{"formula": "CaRu2S5O", "sg": "Cm, no. 8", "xc": "LDA", "remark": "doubtful: it includes the strain energy of another functional's geometry", "energy of mixing from CaRu2O6 and CaRu2S6 in the P-31m structure [meV/atom]": 28.08}